DFT results

the Ru(101̄2) GB with S_i at site 2 was studied in r2SCAN meta-GGA, where its segregation energy per point defect equals -1.74 eV, its interfacial energy of the grain boundary equals -0.62 J/m2, its excess volume per unit area equals 0.768 Å and its specific GB resistivity γ equals 0.83 fΩ m². Within PET-MAD (a learned potential, relaxed ang: 5), a Σ13(134) molybdenum grain boundary containing a monovacancy at the compressed site, C substituted at the spacious site and one O atom in interstitial void 3 is found to have a segregation energy per point defect of -1.38 eV, an interfacial energy of the grain boundary of 0.77 J/m2 and an excess volume per unit area of 1.10 Å. Within r2SCAN (VASP, on a learned potential's structure, cutoff ev: 450, grain ang: 10.5, mesh ang: 32, relaxed ang: 7.5, semicore: True), a Σ5(210) grain boundary in Mo with S for its tight atom is found to have a segregation energy per point defect of -2.68 eV and an interfacial energy of the grain boundary of 0.35 J/m2. a Σ = 11 (113) boundary in molybdenum containing one C interstitial at position 1 and a monovacancy at its most spacious atomic site was studied in LDA (Quantum ESPRESSO, on a learned potential's structure), where its segregation energy per point defect equals -1.27 eV.